Sc$_2$SeBr$_2$ [R-3m] was studied in r2SCAN+rVV10, where its mean Bader charge (Sc) equals 1.60 e, its mean Bader charge (Se) equals -1.69 e and its mean Bader charge (Br) equals -0.75 e. TaMo$_3$Se$_2$S$_6$ [Pmm2] was studied in r2SCAN+rVV10, where its shear modulus equals 35.8 GPa, its Young's modulus equals 88.7 GPa, its Poisson ratio equals 0.24, its density equals 5.97 g/cm³, its hydrostatic bulk modulus equals 42.8 GPa and its universal anisotropy index equals 5.7.